Calculated properties

According to RPBE, the (10-10) surface plane of GaHf₃N₂ (space group P6₃/mmc) has a non-dissociative N₂ adsorption energy with the RPBE functional of -0.48 eV.
At the RPBE level, the (103) surface plane of Tb₃GeSe₂ (space group Immm) shows a non-dissociative N₂ adsorption energy with the RPBE functional of -0.22 eV.
At the RPBE level, the (210) surface of NbSi (space group Pnma) shows a non-dissociative N₂ adsorption energy with the RPBE functional of -0.31 eV.
At the RPBE level, the (100) surface plane of Ca₃InO (space group Pm-3m) shows a non-dissociative N₂ adsorption energy with the RPBE functional of -0.15 eV.
At the RPBE level, the (10-10) surface plane of Sc₃V₂Si₃ (space group P6₃/mcm) shows a non-dissociative N₂ adsorption energy with the RPBE functional of -2.05 eV.
According to RPBE, the (010) surface plane of Dy₄Sb₃Se (space group Cmmm) has a non-dissociative N₂ adsorption energy with the RPBE functional of -0.19 eV.
At the RPBE level, the (010) surface plane of Mo₂Ir₂PtB₅ (space group Imm2) shows a non-dissociative N₂ adsorption energy with the RPBE functional of -0.66 eV.
According to RPBE, the (01-12) surface plane of Sc₃Ti₅N₈ (space group R-3m) has a non-dissociative N₂ adsorption energy with the RPBE functional of -0.10 eV.
At the RPBE level, the (11-21) surface plane of ruthenium monoboride (RuB) (space group P-6m2) shows a non-dissociative N₂ adsorption energy with the RPBE functional of -0.62 eV.
At the RPBE level, the (10-11) surface plane of Ca₂Rh₃Si (space group R-3m) shows a non-dissociative N₂ adsorption energy with the RPBE functional of -0.89 eV.
At the RPBE level, the (201) surface of Zr2Co2Zn (space group P4/mbm) shows a non-dissociative N₂ adsorption energy with the RPBE functional of -0.74 eV.
At the RPBE level, the (11-20) surface plane of Ti₃Co₄Zn (space group R-3m) shows a non-dissociative N₂ adsorption energy with the RPBE functional of -0.96 eV.
At the RPBE level, the (101) surface plane of Ir₃Si (space group I4/mcm) shows a non-dissociative N₂ adsorption energy with the RPBE functional of -0.64 eV.
At the RPBE level, the (111) surface plane of Sc₃Si (space group Pm-3m) shows a non-dissociative N₂ adsorption energy with the RPBE functional of -1.89 eV.
According to RPBE, the (100) surface plane of Zr₄PSe₅ (space group C2/m) has a non-dissociative N₂ adsorption energy with the RPBE functional of -0.19 eV.
According to RPBE, the (110) surface plane of Ti₂V₂Co (space group I4/mmm) has a non-dissociative N₂ adsorption energy with the RPBE functional of -2.53 eV.
According to RPBE, the (01-15) surface plane of Zr₂GeTe (space group R3m) has a non-dissociative N₂ adsorption energy with the RPBE functional of -0.61 eV.
According to RPBE, the (01-12) surface plane of TiVO₃ (space group R-3) has a non-dissociative N₂ adsorption energy with the RPBE functional of -0.41 eV.
According to RPBE, the (110) surface of Fe3Co4Ge (space group Im-3m) has a non-dissociative N₂ adsorption energy with the RPBE functional of -0.15 eV.
According to RPBE, the (111) surface plane of B32 LiZn has a non-dissociative N₂ adsorption energy with the RPBE functional of -0.15 eV.
According to RPBE, the (010) surface of Ba4Ge2O (space group P21/m) has a non-dissociative N₂ adsorption energy with the RPBE functional of -0.45 eV.
According to RPBE, the (0001) surface plane of Zr₄GaN₂ (space group P6₃/mmc) has a non-dissociative N₂ adsorption energy with the RPBE functional of -2.03 eV.
According to RPBE, the (001) surface of Ru2Ir (space group Cmcm) has a non-dissociative N₂ adsorption energy with the RPBE functional of -0.37 eV.
At the RPBE level, the (100) surface of Co5Al6 (space group Immm) shows a non-dissociative N₂ adsorption energy with the RPBE functional of -0.75 eV.